Simulation summary

r2SCAN meta-GGA predicts that BeCsPO4 [Pnma] has a ΔE_f of -2.69 eV atom⁻¹. r2SCAN meta-GGA predicts that Be2SiO4 [Imma] has a mass per unit volume of 3.66 g cm⁻³, an energy above the convex hull of competing phases of 213 meV atom⁻¹ and a cohesive energy of the solid of 6.17 eV atom⁻¹. In the lab, Be2SiO4 (phenacite, R-3) shows a density of 2.99 g/cm³ (theoretical density). HSE06 hybrid DFT predicts that CuCeNSe [P4/nmm] has a calculated energy band gap of 1.23 eV. r2SCAN+rVV10 gives Ga27CsGe25Te26 [P3] a ΔE_f of -0.28 eV atom⁻¹. DFT (PBEsol) predicts that RuV7 [P4/mmm] has a calculated energy band gap of 0.00 eV. a learned potential, which relaxed it where DFT didn't predicts that RuSrPO5 [C2/c] has a volume after relaxation with a machine-learning potential only of 12.01 Å3/atom, a formation energy (MLIP relaxation, no DFT) of -2.339 eV atom⁻¹ and an energy above the convex hull after relaxation with a machine-learned potential alone of 137 meV atom⁻¹. r2SCAN meta-GGA gives ZrLiKF6 [Immm] a calculated E_g (direct) of 7.08 eV. r2SCAN+rVV10 gives Cu2B2SeS3 [C2] a ΔE_f of -0.39 eV atom⁻¹.